Relaxed structures from a DFT study of interstitial H near the interface of HfO2 on GaN(0001)

They can include metastable forms and reference structures, such as a clean host or a free molecule. Learned potentials proposed many of the starting structures, and made any amorphous part.

A periodic cell (Ga75H4Hf36N75O73), relaxed in r2SCAN:
263
Lattice="11.4785 0 0 -0.4415 11.47 0 0.3635 -0.1144 23.3649" pbc="T T T"
N 6.718 0.435 0.067
N 0.582 1.637 0.138
N 8.919 2.62 0.064
N 5.755 3.422 0.068
N 2.557 4.018 0.147
N 4.875 6.412 0.137
N 10.265 7.881 0.078
N 0.994 10.277 0.102
N 10.958 4.743 0.158
N 1.847 7.058 0.19
N 7.011 8.646 0.202
N 4.164 9.366 0.196
N 3.65 1.012 0.307
N 8.002 5.652 0.261
N 9.331 10.952 0.298
Ga 4.356 4.601 0.739
Ga 0.551 8.456 0.707
Ga 8.833 9.091 0.695
Ga 2.796 10.622 0.744
Ga 8.478 0.864 0.782
Ga 5.382 1.655 0.832
Ga 10.705 2.936 0.798
Ga 7.528 3.808 0.777
Ga 1.237 5.293 0.824
Ga 9.824 6.129 0.825
Ga 5.841 10.094 0.832
Ga 2.244 2.236 0.9
Ga 3.557 7.644 0.922
Ga 6.633 6.872 0.955
Ga -0.334 11.425 0.952
N 8.456 0.778 2.742
N 7.558 3.831 2.747
N 4.429 4.595 2.729
N 0.501 8.414 2.707
N 8.875 9.154 2.703
N 2.723 10.691 2.738
N 5.363 1.559 2.771
N 2.258 2.274 2.827
N 10.661 3.017 2.776
N 1.337 5.338 2.779
N 9.758 6.119 2.779
N 3.568 7.644 2.838
N 5.817 9.992 2.785
N 6.653 6.873 2.852
N -0.385 11.441 2.852
Ga 6.696 0.293 3.415
Ga 3.6 0.997 3.404
Ga 8.886 2.552 3.405
Ga 5.78 3.349 3.39
Ga 2.679 4.078 3.408
Ga 11.063 4.816 3.413
Ga 8.005 5.601 3.434
Ga 4.877 6.352 3.438
Ga 1.78 7.126 3.409
Ga 10.21 7.913 3.377
Ga 7.126 8.685 3.405
Ga 4.047 9.444 3.404
Ga 0.97 10.164 3.409
Ga 9.301 10.928 3.395
Ga 0.489 1.766 3.456
N 5.783 3.32 5.342
N 10.194 7.897 5.344
N 6.682 0.256 5.359
N 3.586 1.002 5.355
N 0.479 1.772 5.394
N 8.875 2.54 5.368
N 2.684 4.075 5.362
N 11.067 4.828 5.375
N 7.987 5.6 5.384
N 4.892 6.362 5.377
N 1.792 7.122 5.37
N 7.116 8.66 5.363
N 4.029 9.419 5.356
N 0.934 10.172 5.363
N 9.309 10.936 5.351
Ga 11.517 -0.024 5.991
Ga 8.446 0.747 6.004
Ga 5.355 1.528 5.975
Ga 2.256 2.281 5.987
Ga 10.636 3.05 6.027
Ga 7.545 3.811 6.006
Ga 4.452 4.58 5.993
Ga 1.354 5.337 6.016
Ga 9.756 6.119 6.006
Ga 6.655 6.882 6.013
Ga 3.565 7.639 5.997
Ga 0.468 8.395 6.011
Ga 8.877 9.161 6.02
Ga 5.791 9.936 5.99
Ga 2.701 10.684 5.989
N 11.511 -0.016 7.942
N 5.362 1.513 7.916
N 2.253 2.276 7.933
N 4.455 4.575 7.929
N 5.779 9.925 7.936
N 2.689 10.67 7.933
N 8.447 0.725 7.957
N 10.638 3.047 7.993
N 7.54 3.799 7.963
N 1.35 5.33 7.982
N 9.738 6.113 7.965
N 6.64 6.88 7.974
N 3.562 7.627 7.952
N 0.446 8.388 7.966
N 8.874 9.159 7.98
Ga 3.594 0.994 8.521
Ga 6.67 0.227 8.574
Ga 0.5 1.751 8.59
Ga 8.862 2.506 8.579
Ga 5.752 3.296 8.579
Ga 2.711 4.054 8.578
Ga 11.046 4.849 8.626
Ga 7.97 5.599 8.581
Ga 4.868 6.341 8.612
Ga 1.792 7.133 8.583
Ga 7.102 8.674 8.617
Ga 4.024 9.409 8.584
Ga 0.91 10.18 8.563
Ga 9.332 10.931 8.642
Ga 10.166 7.877 8.663
N 3.62 0.98 10.435
N 6.681 0.214 10.517
N 8.857 2.481 10.547
N 5.731 3.289 10.52
N 2.739 4.038 10.517
N 7.926 5.586 10.529
N 1.772 7.136 10.534
N 4.018 9.407 10.54
N 0.901 10.183 10.498
N 0.521 1.751 10.561
N 11.012 4.856 10.618
N 4.837 6.327 10.579
N 10.148 7.858 10.645
N 7.093 8.692 10.563
N 9.352 10.93 10.611
Ga 7.499 3.773 11.034
Ga 5.362 1.493 11.135
Ga 2.341 2.249 11.085
Ga 10.641 3.027 11.067
Ga 1.38 5.293 11.077
Ga 6.616 6.911 11.092
Ga 0.449 8.429 11.134
Ga 2.679 10.698 11.062
Ga 8.418 0.674 11.168
Ga 3.538 7.642 11.159
Ga 5.755 9.953 11.248
Ga 11.558 -0.038 11.273
Ga 4.453 4.541 11.341
Ga 9.623 6.098 11.335
Ga 8.843 9.16 11.348
O 1.749 5.304 12.839
O 5.386 1.297 12.935
O 2.502 2.111 12.935
O 10.601 2.781 12.928
O 7.505 3.648 12.894
O 6.419 6.978 12.934
H 8.812 9.241 12.903
O 2.565 10.881 12.867
O 0.661 8.567 13.007
O 0.346 0.003 13.147
O 8.327 0.624 13.098
O 9.026 6.115 13.135
O 3.442 7.785 13.064
O 5.695 9.97 13.114
O 4.803 4.435 13.208
Hf 1.632 6.96 13.829
Hf 0.759 1.908 13.911
Hf 8.826 2.477 13.902
Hf 6.775 5.27 14.022
Hf 3.943 0.778 14.09
Hf 5.15 8.134 14.179
Hf 1.261 10.124 14.351
Hf 6.96 11.048 14.628
O -0.002 5.979 14.7
O 5.117 6.256 14.842
O 8.821 4.153 15.033
O 6.855 8.986 14.971
Hf 9.533 6.221 15.063
O 1.937 0.771 15.166
O 1.476 3.271 15.187
Hf 4.049 4.528 15.168
O 3.144 10.406 15.158
O 10.425 1.851 15.375
O 2.541 5.933 15.39
O 5.654 0.304 15.529
O 7.778 1.706 15.55
O 4.155 2.397 15.535
O 1.453 8.252 15.524
O 6.04 4.11 15.707
O 7.569 6.409 15.719
O -0.113 10.187 15.817
O 8.569 10.672 15.9
Hf 0.77 4.84 16.226
O 4.292 8.372 16.177
O 9.741 7.944 16.263
Hf 10.68 0.168 16.66
Hf 6.059 2.126 16.71
Hf 7.793 8.682 16.688
O 10.025 5.214 16.793
Hf 4.261 10.36 16.849
Hf 2.521 2.026 16.901
Hf 9.36 3.128 16.886
Hf 2.926 7.155 17.029
O 2.573 4.143 17.113
O 4.534 5.604 17.155
Hf 0.041 8.586 17.18
O 6.298 10.075 17.163
Hf 6.649 5.443 17.446
O 0.796 6.485 17.465
O 0.86 1.196 17.613
O 7.509 3.455 17.576
O 11.394 3.607 17.583
O 3.539 0.389 17.722
O 2.042 8.872 17.935
O 9.799 1.461 18.031
O 6.764 7.453 18.011
O 4.362 2.677 18.192
O 10.656 10.211 18.179
O 6.158 0.838 18.309
O 8.466 5.844 18.693
O 8.259 9.446 18.67
Hf 3.702 4.572 18.822
Hf 10.457 5.628 18.767
O 4.469 9.842 18.873
O 3.096 6.619 19.03
O 10.651 7.638 19.092
Hf 11.527 2.318 19.198
O 5.769 4.823 19.233
Hf 6.458 10.482 19.168
O 1.955 3.228 19.407
Hf 4.376 0.989 19.627
O 10.057 3.775 19.594
Hf 7.931 7.51 19.784
Hf 2.905 8.903 19.75
Hf 9.713 10.434 19.933
O 11.457 0.564 20.289
O 8.425 0.125 20.398
O 2.482 10.713 20.428
O 6.506 8.893 20.485
O 5.804 -0.009 20.744
O 5.565 2.421 20.707
O 1.465 7.93 20.903
O 3.842 4.662 20.985
O 9.941 5.954 20.996
O 9.123 8.688 20.977
O 2.864 1.563 21.134
O 1.225 5.264 21.061
O 4.072 7.879 21.084
O 7.913 3.409 21.232
Hf 6.091 4.342 21.152
O 6.869 6.396 21.189
O 11.239 9.834 21.197
O 11.549 2.855 21.298
Hf 10.934 7.777 21.27
Hf 7.159 1.3 21.471
Hf 2.003 3.395 21.513
Hf 2.7 6.43 21.532
Hf 1.472 -0.056 21.583
Hf 9.927 3.984 21.638
Hf 5.794 8.01 22.092
H 8.235 5.779 22.638
H 9.778 10.859 22.649
H 3.977 1.01 22.656

A periodic cell (Ga150H9Hf72N150O146, charge +1), relaxed in HSE06:
527
Lattice="11.037 11.47 0 -11.92 11.47 0 0.3635 -0.1144 23.3649" pbc="T T T"
N -2.529 2.604 0.086
N 2.576 3.999 0.146
N -6.586 6.391 0.135
N 4.887 6.402 0.132
N -1.209 7.868 0.09
N -10.475 10.257 0.113
N 1.002 10.26 0.12
N -5.189 11.897 0.077
N 6.286 11.893 0.082
N -2.975 14.074 0.077
N -6.144 14.877 0.073
N 5.334 14.863 0.079
N 2.125 15.455 0.12
N -0.946 16.197 0.148
N -1.658 19.344 0.098
N 0.593 1.607 0.164
N -0.502 4.725 0.168
N 1.854 7.043 0.209
N -4.467 8.633 0.208
N 7.013 8.638 0.216
N -7.305 9.347 0.213
N 4.174 9.352 0.216
N 0.138 13.072 0.18
N 1.401 18.496 0.153
N -3.464 5.638 0.272
N -2.14 10.931 0.321
N 9.341 10.933 0.326
N -8.254 12.462 0.327
N -3.907 17.112 0.275
N 3.229 12.458 0.364
Ga 4.376 4.586 0.742
Ga 0.555 8.442 0.723
Ga -2.644 9.076 0.712
Ga 3.928 16.047 0.732
Ga 0.122 19.903 0.71
Ga -3.087 20.552 0.729
Ga -0.747 2.915 0.818
Ga -3.93 3.791 0.784
Ga 1.253 5.269 0.832
Ga -1.642 6.112 0.831
Ga -5.63 10.078 0.843
Ga 5.848 10.083 0.85
Ga -8.673 10.603 0.758
Ga 2.805 10.607 0.772
Ga -3.428 12.318 0.795
Ga 8.05 12.318 0.79
Ga -6.525 13.11 0.847
Ga -1.19 14.386 0.819
Ga -4.37 15.265 0.784
Ga 0.817 16.735 0.81
Ga -2.083 17.583 0.832
Ga 3.573 7.632 0.933
Ga 4.955 13.105 0.864
Ga -9.663 13.683 0.907
Ga 1.809 13.68 0.907
Ga 3.114 19.084 0.904
Ga -4.838 6.858 0.957
Ga -11.802 11.399 0.974
Ga -0.33 11.4 0.984
Ga -5.277 18.333 0.96
N 4.446 4.582 2.731
N 0.512 8.402 2.718
N -2.594 9.141 2.716
N 3.999 16.049 2.726
N 0.073 19.865 2.711
N -3.034 20.607 2.727
N -0.8 3.002 2.788
N -3.905 3.817 2.753
N 1.354 5.323 2.783
N -1.704 6.106 2.782
N 3.584 7.63 2.846
N -5.651 9.98 2.794
N 5.829 9.979 2.8
N -8.744 10.674 2.751
N 2.732 10.673 2.761
N -3.451 12.237 2.755
N 8.029 12.233 2.751
N -6.542 13.017 2.783
N 4.939 13.015 2.797
N -9.647 13.729 2.834
N 1.826 13.733 2.839
N -1.245 14.477 2.789
N -4.345 15.288 2.756
N 0.911 16.791 2.771
N -2.143 17.574 2.785
N 3.134 19.095 2.827
N -4.815 6.86 2.855
N -0.375 11.423 2.88
N -5.252 18.329 2.858
N -0.812 22.89 2.872
Ga -2.577 2.536 3.405
Ga 2.696 4.063 3.408
Ga -0.4 4.802 3.414
Ga -3.46 5.589 3.43
Ga 4.893 6.339 3.443
Ga 1.795 7.112 3.409
Ga -1.257 7.9 3.382
Ga -4.344 8.671 3.409
Ga 7.135 8.67 3.418
Ga -7.42 9.423 3.403
Ga 4.06 9.43 3.416
Ga -10.495 10.143 3.419
Ga 0.982 10.149 3.427
Ga -2.168 10.914 3.411
Ga 9.314 10.915 3.408
Ga -5.211 11.749 3.423
Ga 6.272 11.749 3.427
Ga -8.306 12.451 3.407
Ga 3.169 12.455 3.409
Ga -3.019 14.009 3.416
Ga -6.123 14.806 3.395
Ga 5.353 14.808 3.395
Ga 2.251 15.534 3.411
Ga -0.838 16.273 3.419
Ga -3.899 17.059 3.438
Ga 4.445 17.808 3.433
Ga 1.352 18.577 3.408
Ga -1.694 19.366 3.388
Ga 0.506 1.748 3.461
Ga 0.06 13.223 3.467
N -1.269 7.89 5.348
N -6.119 14.779 5.35
N 5.359 14.781 5.348
N 0.496 1.756 5.397
N 2.702 4.063 5.362
N -0.395 4.817 5.374
N -3.473 5.592 5.377
N 4.91 6.353 5.383
N 1.81 7.115 5.368
N 7.131 8.648 5.375
N -4.349 8.651 5.366
N -7.433 9.403 5.36
N 4.045 9.411 5.367
N 0.95 10.166 5.378
N -2.157 10.928 5.366
N 9.324 10.922 5.363
N -5.222 11.713 5.367
N 6.259 11.711 5.368
N -8.318 12.458 5.359
N 3.158 12.462 5.359
N 0.05 13.235 5.407
N -3.025 14 5.381
N 8.452 13.994 5.366
N 2.258 15.536 5.37
N -0.834 16.287 5.383
N -3.911 17.061 5.391
N 4.465 17.824 5.377
N 1.365 18.579 5.373
N -1.707 19.352 5.359
N 0.509 21.622 5.375
Ga 2.272 2.268 5.979
Ga -0.825 3.036 6.018
Ga 4.468 4.571 5.989
Ga 1.371 5.33 6.002
Ga -1.706 6.11 6
Ga -4.804 6.872 6.003
Ga 6.675 6.87 6.014
Ga 3.581 7.632 5.995
Ga 0.485 8.388 6.007
Ga 8.893 9.148 6.025
Ga -2.59 9.152 6.022
Ga -5.672 9.922 5.996
Ga 5.806 9.925 5.998
Ga -8.762 10.669 5.989
Ga 2.718 10.678 5.998
Ga -0.389 11.439 5.999
Ga 11.092 11.431 5.991
Ga -3.462 12.207 6.013
Ga 8.021 12.206 6.009
Ga -6.55 12.984 5.973
Ga 4.928 12.983 5.968
Ga 1.83 13.739 5.985
Ga -1.265 14.514 6.041
Ga -4.354 15.273 6.004
Ga 7.129 15.274 5.991
Ga 4.029 16.042 5.991
Ga 0.928 16.8 6.018
Ga -2.143 17.574 6.019
Ga 3.135 19.096 5.998
Ga 0.046 19.848 6.025
N 2.268 2.266 7.923
N 4.472 4.571 7.93
N -5.682 9.913 7.947
N 5.794 9.915 7.945
N -8.774 10.661 7.935
N 2.707 10.674 7.944
N 11.088 11.44 7.943
N -6.544 12.97 7.918
N 4.934 12.964 7.907
N 1.828 13.736 7.931
N 7.136 15.266 7.942
N 4.037 16.038 7.933
N -0.822 3.034 7.982
N 1.369 5.329 7.965
N -1.719 6.11 7.957
N -4.812 6.875 7.965
N 6.663 6.871 7.979
N 3.579 7.628 7.952
N 0.47 8.391 7.958
N 8.892 9.147 7.987
N -2.595 9.157 7.982
N -0.395 11.455 7.953
N -3.463 12.192 7.969
N 8.022 12.186 7.963
N -1.261 14.519 8.019
N -4.355 15.264 7.963
N 0.923 16.796 7.991
N -2.155 17.566 7.987
N 3.127 19.089 7.962
N 0.029 19.841 7.99
Ga 2.715 4.046 8.548
Ga -8.316 12.457 8.512
Ga 3.17 12.467 8.533
Ga 5.358 14.743 8.527
Ga -6.142 14.756 8.548
Ga 2.279 15.514 8.548
Ga 0.515 1.74 8.577
Ga -0.41 4.839 8.599
Ga -3.484 5.594 8.574
Ga 4.885 6.345 8.592
Ga 1.808 7.131 8.571
Ga -1.289 7.881 8.64
Ga -4.36 8.66 8.629
Ga 7.117 8.668 8.617
Ga -7.439 9.402 8.584
Ga 4.037 9.409 8.589
Ga 0.93 10.181 8.562
Ga -2.134 10.928 8.64
Ga 9.35 10.922 8.639
Ga -5.238 11.686 8.582
Ga 6.244 11.688 8.576
Ga 0.081 13.219 8.598
Ga -3.039 13.97 8.583
Ga 8.443 13.969 8.572
Ga -3.928 17.061 8.584
Ga 4.458 17.82 8.588
Ga 1.369 18.583 8.611
Ga 0.487 21.642 8.565
Ga -0.841 16.316 8.661
Ga -1.738 19.337 8.669
N -8.297 12.447 10.428
N 0.537 1.741 10.544
N 2.739 4.031 10.491
N -3.513 5.582 10.524
N 1.79 7.14 10.52
N -7.448 9.403 10.54
N 4.024 9.414 10.549
N 0.922 10.196 10.498
N -5.238 11.675 10.54
N 6.253 11.675 10.522
N 3.192 12.469 10.457
N 8.441 13.942 10.544
N 5.364 14.721 10.452
N -6.158 14.754 10.489
N 2.313 15.499 10.486
N -3.967 17.049 10.537
N 0.478 21.644 10.504
N -0.431 4.839 10.576
N 4.853 6.339 10.572
N -1.297 7.878 10.604
N -4.372 8.673 10.586
N 7.104 8.688 10.564
N -2.116 10.937 10.609
N 9.373 10.922 10.609
N 0.11 13.233 10.576
N -3.045 13.949 10.556
N 4.432 17.816 10.556
N 1.348 18.574 10.599
N -0.844 16.329 10.695
N -1.757 19.316 10.651
Ga -4.398 15.241 11.035
Ga 7.101 15.246 11.039
Ga 2.342 2.243 11.082
Ga -0.814 3.021 11.051
Ga 1.392 5.3 11.06
Ga -4.817 6.883 11.133
Ga 6.641 6.908 11.089
Ga 0.471 8.439 11.119
Ga -8.784 10.694 11.062
Ga 2.694 10.712 11.079
Ga -6.56 12.956 11.107
Ga 4.946 12.961 11.149
Ga 1.922 13.728 11.119
Ga -1.263 14.489 11.083
Ga 4.08 15.991 11.118
Ga 1.018 16.737 11.146
Ga 0.013 19.897 11.133
Ga 4.461 4.545 11.19
Ga 3.54 7.65 11.164
Ga -3.493 12.139 11.174
Ga 7.995 12.135 11.157
Ga 3.124 19.115 11.171
Ga -1.784 6.107 11.278
Ga -2.606 9.153 11.334
Ga 8.858 9.158 11.34
Ga -5.713 9.931 11.265
Ga 5.764 9.948 11.25
Ga -0.35 11.441 11.254
Ga 11.133 11.435 11.269
Ga -2.281 17.567 11.361
O 1.727 5.335 12.825
O -0.864 2.76 12.909
O 6.434 6.961 12.927
H 8.829 9.223 12.899
H -2.641 9.258 12.892
O -8.892 10.914 12.868
O 2.508 10.992 12.871
O 4.912 12.749 12.949
O -6.636 13.019 12.932
O -9.45 13.612 12.932
O -1.329 14.252 12.938
O -4.398 15.128 12.906
O 7.084 15.127 12.906
O 4.385 15.688 12.944
O 1.66 16.719 12.947
O -5.052 6.874 12.981
O 0.69 8.598 12.994
O 2.068 13.83 13.015
O 0.195 20.054 13.007
O -2.197 6.205 13.064
O 3.438 7.8 13.065
O -5.821 9.961 13.133
O 5.67 9.954 13.119
O -11.556 11.493 13.15
O -0.107 11.533 13.127
O -3.639 12.1 13.105
O 7.881 12.069 13.087
H -6.856 14.708 13.09
O -7.068 15.681 13.136
O 2.978 19.32 13.066
O -2.905 17.582 13.164
Hf 1.6 6.97 13.839
Hf 0.755 1.941 13.933
Hf -3.098 13.938 13.918
Hf 8.396 13.924 13.89
Hf 1.168 18.504 13.883
Hf 0.272 13.372 13.973
Hf -5.091 16.754 14.046
Hf -4.997 5.078 14.085
Hf -8.005 12.262 14.12
Hf -6.319 8.002 14.18
Hf 5.159 8.131 14.165
Hf 3.483 12.273 14.153
Hf -10.234 10.167 14.335
Hf 2.945 15.79 14.343
Hf 1.246 10.152 14.35
Hf -4.545 11.015 14.63
Hf 6.928 11.088 14.634
O -0.439 17.414 14.629
O 4.295 17.49 14.615
O 5.056 6.168 14.697
O -0.016 6.014 14.755
O -2.546 4.093 15.036
Hf -2.021 6.168 14.999
O -4.643 8.96 14.966
O 6.854 9.005 14.969
O -3.051 15.613 15.051
Hf -2.366 17.701 15.086
O -8.376 10.427 15.18
O 3.11 10.434 15.172
O -9.955 12.271 15.157
O 1.443 12.257 15.158
O 1.07 14.858 15.183
O 1.44 3.273 15.258
O -1.047 1.821 15.376
Hf 4.051 4.561 15.395
O 2.528 5.964 15.404
O -1.461 13.327 15.367
O 2.006 17.361 15.424
O 1.454 8.272 15.532
O -6.285 11.788 15.505
O 5.149 11.839 15.536
O 7.306 13.145 15.491
O -7.775 13.893 15.55
O 3.551 13.969 15.459
O 1.015 19.73 15.476
O -4.029 6.308 15.588
O -4.122 13.183 15.57
O -5.849 15.578 15.716
O -4.353 17.846 15.685
O -0.163 10.147 15.782
O 5.587 15.543 15.766
O -0.524 21.667 15.842
O -2.921 10.678 15.885
O 8.569 10.693 15.895
O -7.171 8.336 16.112
O 4.301 8.392 16.129
Hf 0.755 4.889 16.247
O -1.786 7.907 16.245
O -2.168 19.433 16.25
Hf 0.301 16.378 16.317
Hf -3.651 8.77 16.672
Hf 7.825 8.786 16.674
Hf -1.197 11.628 16.672
Hf 10.252 11.645 16.676
Hf -5.845 13.593 16.727
Hf 5.585 13.675 16.686
O -1.474 5.226 16.816
Hf -7.251 10.331 16.844
O -1.886 16.707 16.835
Hf -2.082 3.138 16.886
Hf 4.237 10.41 16.86
Hf -9.393 13.528 16.941
Hf -2.542 14.589 16.898
Hf 2.902 7.229 17.013
Hf 2.092 13.646 17.039
Hf 2.565 18.549 17.023
O 2.633 4.195 17.105
O 4.599 5.638 17.142
O -5.214 10.104 17.145
O 6.276 10.129 17.136
Hf -0.006 8.555 17.159
Hf -0.383 20.073 17.204
O 2.014 15.784 17.346
O 4.22 17.289 17.322
Hf -4.789 5.434 17.419
O 0.8 6.515 17.485
Hf -5.199 16.91 17.475
O 0.316 18.036 17.486
O 0.866 1.203 17.601
O -0.06 3.659 17.637
O 0.406 12.656 17.556
O -4.382 14.929 17.591
O 7.111 14.89 17.561
O -0.523 15.049 17.596
O -8.345 11.904 17.728
O 3.098 11.951 17.725
O -4.599 7.465 17.94
O 2.014 8.891 17.933
O 1.662 20.337 17.876
O 6.845 7.474 17.958
O -2.12 12.911 18.024
O 9.395 12.933 18.04
O 3.983 14.249 18.115
O -0.839 10.192 18.169
O -7.485 14.207 18.164
O -1.27 21.676 18.196
O -5.74 12.33 18.326
O 5.663 12.327 18.316
O -3.244 9.497 18.675
O 8.228 9.519 18.672
Hf 3.746 4.623 18.84
Hf -1.046 5.601 18.802
O -3.02 5.802 18.762
O 4.446 9.812 18.838
Hf 3.401 16.15 18.811
O -3.468 17.286 18.776
O -7.018 9.823 18.86
Hf -1.481 17.102 18.852
O 3.132 6.648 18.989
O -0.885 7.622 19.093
O 2.638 18.143 19.085
O -1.374 19.12 19.114
Hf 0.073 2.313 19.208
Hf -5.047 10.494 19.17
Hf 6.409 10.527 19.164
Hf -0.392 13.719 19.195
O -6.126 16.338 19.24
O 1.651 14.243 19.341
O 5.441 16.274 19.252
O 2.06 3.132 19.361
O -1.406 3.735 19.633
Hf -7.518 12.531 19.627
Hf 3.913 12.558 19.631
O -1.826 15.213 19.628
Hf -8.581 8.889 19.736
Hf -3.56 7.526 19.751
Hf 2.884 8.906 19.753
Hf -4.004 19.041 19.753
Hf -1.782 10.422 19.943
Hf 9.685 10.474 19.945
O -0.022 0.569 20.292
O -0.486 12.004 20.307
O -9.048 10.676 20.422
O 2.418 10.704 20.392
O -3.505 11.59 20.42
O 7.947 11.617 20.409
O -5.005 8.876 20.461
O 6.474 8.905 20.466
O -6.128 11.489 20.737
O 5.314 11.491 20.731
O -6.319 13.927 20.695
O 5.127 13.926 20.7
O 0.898 16.593 20.822
O 1.451 7.888 20.899
O 0.957 19.358 20.871
O 3.894 4.677 20.986
O 1.319 5.214 21.01
O -1.455 5.908 21.032
O -2.373 8.675 20.97
O 3.462 16.134 20.958
O -1.865 17.388 21.038
O -2.838 20.197 20.983
O -7.445 7.884 21.129
O 4.058 7.889 21.102
O -4.588 6.414 21.198
O -0.26 9.82 21.218
O -9.005 12.997 21.172
Hf -5.771 15.838 21.165
Hf 5.712 15.834 21.17
O -5.024 17.898 21.19
O -0.724 21.336 21.233
O 0.153 2.853 21.296
Hf -0.563 7.774 21.28
O 2.513 12.948 21.311
O -0.277 14.301 21.293
O -3.973 14.881 21.261
O 7.497 14.855 21.271
Hf -1.037 19.296 21.299
Hf 2.086 3.382 21.494
Hf -4.754 12.778 21.485
Hf 6.685 12.779 21.489
Hf 1.669 14.796 21.451
Hf 2.22 17.88 21.457
Hf 2.713 6.437 21.564
Hf -10.445 11.408 21.598
Hf 1.026 11.39 21.613
Hf -1.503 3.944 21.669
Hf -1.919 15.411 21.669
Hf -5.688 8.001 22.094
Hf 5.802 8.016 22.093
H -3.218 5.766 22.65
H -1.679 10.834 22.676
H 9.803 10.819 22.681
H -7.933 12.454 22.677
H 3.532 12.453 22.714
H -3.657 17.233 22.651
